Formula  System  Method  Remark  Reaction barrier referenced to the separately adsorbed reactants [eV]
the reaction IrCp(CO)2* + O* → IrCp(CO)* + CO2* on Ir(111) precovered with 5.0 O per nm²  1.61 nm² cell  RPBE//rev-vdW-DF2  an adsorbate's ring lies on the surface, and has nearly left its metal  1.59
formation of Al(N(CH3)2)2Cl* and RuCl(CO)3* from Al(N(CH3)2)2* and RuCl2(CO)3* on the Al/Ru termination of RuAl(110)  -  rev-vdW-DF2  this method missed its lab check; the barrier may be too low, as DFT didn't follow the whole path  0.50